gaseous RhCp(vtms), name: (cyclopentadienyl)(vinyltrimethylsilane)rhodium by G0W0@ωB97X-D3(BJ)//ωB97X-D3(BJ) (remark: not checked against measurements) → negative of the energy of occupied level 13 relative to vacuum, counted from the highest, degenerate levels grouped 13.8 eV, negative of the energy of occupied level 14 relative to vacuum, counted from the highest, degenerate levels grouped 13.8 eV, negative of the energy of occupied level 15 relative to vacuum, counted from the highest, degenerate levels grouped 14.1 eV, negative of the energy of occupied level 16 relative to vacuum, counted from the highest, degenerate levels grouped 14.3 eV, negative of the energy of occupied level 17 relative to vacuum, counted from the highest, degenerate levels grouped 14.9 eV, negative of the energy of occupied level 18 relative to vacuum, counted from the highest, degenerate levels grouped 15.9 eV
gaseous BCl2(OH2), name: aquadichloroboron by G0W0@ωB97X-D3(BJ)//ωB97X-D3(BJ) (remark: not checked against measurements) → negative of the energy of occupied level 13 relative to vacuum, counted from the highest, degenerate levels grouped 25.6 eV, negative of the energy of occupied level 14 relative to vacuum, counted from the highest, degenerate levels grouped 35.7 eV
gaseous Mo(NCMe)2, name: bis(acetonitrile)molybdenum by G0W0@ωB97X-D3(BJ)//ωB97X-D3(BJ) (remark: not checked against measurements) → negative of the energy of occupied level 13 relative to vacuum, counted from the highest, degenerate levels grouped 15.1 eV, negative of the energy of occupied level 14 relative to vacuum, counted from the highest, degenerate levels grouped 16.7 eV, negative of the energy of occupied level 15 relative to vacuum, counted from the highest, degenerate levels grouped 23.6 eV, negative of the energy of occupied level 16 relative to vacuum, counted from the highest, degenerate levels grouped 27.2 eV
gaseous MoCl3(NCMe)2, name: bis(acetonitrile)trichloromolybdenum by G0W0@ωB97X-D3(BJ)//ωB97X-D3(BJ) (remark: not checked against measurements) → negative of the energy of occupied level 13 relative to vacuum, counted from the highest, degenerate levels grouped 12.2 eV, negative of the energy of occupied level 14 relative to vacuum, counted from the highest, degenerate levels grouped 13.8 eV, negative of the energy of occupied level 15 relative to vacuum, counted from the highest, degenerate levels grouped 15.5 eV, negative of the energy of occupied level 16 relative to vacuum, counted from the highest, degenerate levels grouped 16.7 eV, negative of the energy of occupied level 17 relative to vacuum, counted from the highest, degenerate levels grouped 16.9 eV, negative of the energy of occupied level 18 relative to vacuum, counted from the highest, degenerate levels grouped 18.4 eV
gaseous CrO2(OH)(OtBu), name: (tert-butoxo)(hydroxo)dioxochromium by G0W0@ωB97X-D3(BJ)//ωB97X-D3(BJ) (remark: not checked against measurements) → negative of the energy of occupied level 13 relative to vacuum, counted from the highest, degenerate levels grouped 14.5 eV, negative of the energy of occupied level 14 relative to vacuum, counted from the highest, degenerate levels grouped 14.8 eV, negative of the energy of occupied level 15 relative to vacuum, counted from the highest, degenerate levels grouped 15.8 eV, negative of the energy of occupied level 16 relative to vacuum, counted from the highest, degenerate levels grouped 16.0 eV, negative of the energy of occupied level 17 relative to vacuum, counted from the highest, degenerate levels grouped 16.6 eV, negative of the energy of occupied level 18 relative to vacuum, counted from the highest, degenerate levels grouped 17.2 eV
gaseous CoCp(CO)(py), name: carbonyl(cyclopentadienyl)(pyridine)cobalt by G0W0@ωB97X-D3(BJ)//ωB97X-D3(BJ) (remark: not checked against measurements; a ground state's spin is unsure) → negative of the energy of occupied level 13 relative to vacuum, counted from the highest, degenerate levels grouped 11.1 eV, negative of the energy of occupied level 14 relative to vacuum, counted from the highest, degenerate levels grouped 11.2 eV, negative of the energy of occupied level 15 relative to vacuum, counted from the highest, degenerate levels grouped 11.4 eV, negative of the energy of occupied level 16 relative to vacuum, counted from the highest, degenerate levels grouped 11.7 eV, negative of the energy of occupied level 17 relative to vacuum, counted from the highest, degenerate levels grouped 12.3 eV, negative of the energy of occupied level 18 relative to vacuum, counted from the highest, degenerate levels grouped 12.7 eV
gaseous Hhfac, name: hexafluoroacetylacetone (enol) by G0W0@ωB97X-D3(BJ)//ωB97X-D3(BJ) → negative of the energy of occupied level 13 relative to vacuum, counted from the highest, degenerate levels grouped 19.0 eV, negative of the energy of occupied level 14 relative to vacuum, counted from the highest, degenerate levels grouped 20.0 eV
gaseous LaH(tBu)2, name: bis(tert-butyl)hydridolanthanum by G0W0@ωB97X-D3(BJ)//ωB97X-D3(BJ) (remark: not checked against measurements) → negative of the energy of occupied level 13 relative to vacuum, counted from the highest, degenerate levels grouped 25.0 eV, negative of the energy of occupied level 14 relative to vacuum, counted from the highest, degenerate levels grouped 25.5 eV
gaseous SiMe2(NiPr2), name: (diisopropylamido)dimethylsilicon by G0W0@ωB97X-D3(BJ)//ωB97X-D3(BJ) (remark: not checked against measurements) → negative of the energy of occupied level 13 relative to vacuum, counted from the highest, degenerate levels grouped 14.2 eV, negative of the energy of occupied level 14 relative to vacuum, counted from the highest, degenerate levels grouped 14.4 eV, negative of the energy of occupied level 15 relative to vacuum, counted from the highest, degenerate levels grouped 14.9 eV, negative of the energy of occupied level 16 relative to vacuum, counted from the highest, degenerate levels grouped 15.2 eV, negative of the energy of occupied level 17 relative to vacuum, counted from the highest, degenerate levels grouped 15.9 eV, negative of the energy of occupied level 18 relative to vacuum, counted from the highest, degenerate levels grouped 16.6 eV
gaseous VI3, name: vanadium triiodide by G0W0@ωB97X-D3(BJ)//ωB97X-D3(BJ) (remark: not checked against measurements) → negative of the energy of occupied level 13 relative to vacuum, counted from the highest, degenerate levels grouped 12.1 eV, negative of the energy of occupied level 14 relative to vacuum, counted from the highest, degenerate levels grouped 12.1 eV, negative of the energy of occupied level 15 relative to vacuum, counted from the highest, degenerate levels grouped 21.1 eV, negative of the energy of occupied level 16 relative to vacuum, counted from the highest, degenerate levels grouped 21.4 eV
gaseous Si(tBu)F2, name: (tert-butyl)difluorosilicon by G0W0@ωB97X-D3(BJ)//ωB97X-D3(BJ) (remark: not checked against measurements) → negative of the energy of occupied level 13 relative to vacuum, counted from the highest, degenerate levels grouped 16.5 eV, negative of the energy of occupied level 14 relative to vacuum, counted from the highest, degenerate levels grouped 16.7 eV, negative of the energy of occupied level 15 relative to vacuum, counted from the highest, degenerate levels grouped 17.2 eV, negative of the energy of occupied level 16 relative to vacuum, counted from the highest, degenerate levels grouped 18.3 eV, negative of the energy of occupied level 17 relative to vacuum, counted from the highest, degenerate levels grouped 19.4 eV, negative of the energy of occupied level 18 relative to vacuum, counted from the highest, degenerate levels grouped 19.8 eV
gaseous Rh(SiH3)(CO)4, name: tetracarbonyl(silyl)rhodium by G0W0@ωB97X-D3(BJ)//ωB97X-D3(BJ) (remark: not checked against measurements) → negative of the energy of occupied level 13 relative to vacuum, counted from the highest, degenerate levels grouped 35.3 eV